{"formula": "trigonal Be2TiB2", "sg": "P-3m1", "xc": "r²SCAN", "resistivity at 300 K of a square wire 8 nm wide in r2SCAN [μΩ cm]": 18.5}
{"formula": "LiPdCu4", "sg": "Cmmm", "xc": "r²SCAN", "resistivity at 300 K of a square wire 8 nm wide in r2SCAN [μΩ cm]": 11.7}